delafossite CuO₂Sc (R3̄m, #166), Pb dopant on a Sc site, substituted fraction x = 1/13 | r2SCAN+rVV10 | total spin magnetic moment of the cell 1 μB | maximum spin magnetic moment on a single atom 0.145 μB
ClHIK (Pm, #6), neutral Cl vacancy, supercell of 32 atoms | DFT-PBEsol | total spin magnetic moment of the cell 1 μB | maximum spin magnetic moment on a single atom 0.493 μB
Al6As5Sb (Pm), neutral As vacancy (site 2 of 5), 24-atom cell | DFT-r2SCAN (remark: doubtful) | total spin magnetic moment of the cell 0.111 μB | maximum spin magnetic moment on a single atom 0.012 μB
As₂BeK₄ (R3̄m, #166), neutral K vacancy (4-fold site), supercell of 49 atoms | r2SCAN+D3(BJ) | total spin magnetic moment of the cell 1 μB | maximum spin magnetic moment on a single atom 0.034 μB
Rh2O3(II)-type Al₂O₃, Ce dopant on an Al site, substituted fraction x = 1/16 | optB88-vdW+U+SOC | total spin magnetic moment of the cell 0.972 μB | maximum spin magnetic moment on a single atom 0.955 μB | largest single-atom μ_orb (magnitude) 0.423 μB
BiO₄Te (C2, #5), Sn dopant on a Bi site (site 3 of 3), substituted fraction x = 1/4 | DFT-PBEsol | total spin magnetic moment of the cell 1 μB | maximum spin magnetic moment on a single atom 0.162 μB
tetragonal rutile O₂Sn, Mg dopant on a Sn site, substituted fraction x = 1/8 | DFT-r2SCAN | total spin magnetic moment of the cell 2 μB | maximum spin magnetic moment on a single atom 0.245 μB
Br₅GaK₄ (I4, #79), neutral Br vacancy (5-fold site), supercell of 30 atoms | DFT-PBEsol | total spin magnetic moment of the cell 1 μB | maximum spin magnetic moment on a single atom 0.269 μB